| crystal | space group | system | method | remark | result |
|---|---|---|---|---|---|
| orthorhombic CoGdPbSi<sub>2</sub> | Aem2 | - | HSE06 hybrid DFT | doubtful: it includes the strain energy of another functional's geometry | heat of formation -0.24 eV atom⁻¹ |
| Ge3Si2C | Cm | at 12 GPa | r2SCAN meta-GGA | - | largest Ge–ligand distance in the first coordination shell 2.365 Å; relative change in volume ΔV/V<sub>0</sub> -9.013 % |